single Au atom on suspended monolayer h-BN with a B monovacancy, 6% biaxial tension applied, TS for passing through the sheet by r2SCAN+rVV10 => distance from the sheet's mid-plane 0.49 Å, Bader charge of Au 0.79 e, Hirshfeld moment of Au 0.00 μB, net spin moment 0 μB, shortest Au-N distance 1.96 Å, deformation energy of the sheet 0.53 eV
reaction Ti(N(CH3)2)(NH2)(Cp)* → Ti(HN(CH3)2)Cp(NH)* on N/Ti-terminated TiN(100) by optB88-vdW//rev-vdW-DF2 (remark: the same calculation in rev-vdW-DF2 missed its lab check; further bonds break past the saddle) => activation barrier from the adsorbed reactant 1.79 eV
pristine NiAl(110), Si atom (bonded to 2 Cl, and to 2 Ni of the surface) of intact adsorbed SiH2Cl2, at a coverage of 1.08/nm² by r2SCAN+rVV10 (remark: partly dissociated, with a bond stretched by over 18%) => bond length Si-Cl 2.08 Å, bond length Si-Ni (to the surface) 2.25 Å, height above the adsorbate-free surface's top heavy atom 1.8 Å
the aqueous reaction NH3 + SiCl(SiH3)3 → HCl + Si(NH2)(SiH3)3, undissociated molecules at 1 mol/L in pure water, no explicit solvent by ωB97M-V/C-PCM//B3LYP-D4 (remark: checked against only a few measurements) => Gibbs energy of reaction at 25 °C 55.8 kJ/mol
monoclinic ZrO2 (P21/c, no. 14), complex of interstitial H and interstitial H, charge +1, spin 1/2, about C1 symmetry, nucleus: Zr with 7 O at 2.07 to 2.27 Å, 3.25 Å from the atom with the most spin by hybrid DFT (HSE06) (remark: hardly checked against measurements for such a metal; this charge is never the stable one; the orbital term is left out, and may be large; the isotropic part lacks core polarization) => axial ⁹¹Zr hyperfine coupling b (A∥ = a + 2b) -5.68 MHz
C2H5* fragmentation step giving CH3* + CH2* on a RhAl(110) slab with an Al/Rh mixed termination by harmonic transition-state theory on optB88-vdW//rev-vdW-DF2 (remark: the same calculation in rev-vdW-DF2 missed its lab check on barriers) => log10 of the forward rate constant in s⁻¹ (200 °C) -2.1, log10 of the forward rate constant in s⁻¹ (300 °C) 0.4, log10 of the forward rate constant in s⁻¹ (400 °C) 2.2, log10 of the backward rate constant in s⁻¹ (300 °C, per site at unit coverages) 5.7
polar Pca2₁ phase of HfO2 with 3.12 cat.% Ba and compensating vacancies on 1.56% of O sites, Hf31BaO63 SQS (one configuration), (001) film, in-plane strain -3% biaxial, single domain, long axis labelled 1, polarization axis labelled 3 with its sense taken from the fluorite parent by DFT (PBEsol) (remark: not checked against measurements) => elastic constant C11 455 GPa, elastic constant C22 364 GPa, elastic constant C33 403 GPa, elastic constant C23 148 GPa, elastic constant C13 146 GPa, elastic constant C12 204 GPa
Si(001)-2×1 with adsorbed H on all spectator sites, gain peak (mostly the antisymmetric stretch of H bonded to B and Si) in the infrared difference spectrum (after less before, reacting groups only, field normal to the surface, 20 cm-1 line width) of the step B2H6(g) → BH3* + BH3(g) (at the two atoms of one dimer (bare Si and bare Ge)), A_cell = 2.4 nm² by r2SCAN+rVV10 (remark: the product may have lower forms) => harmonic wavenumber 1332 cm-1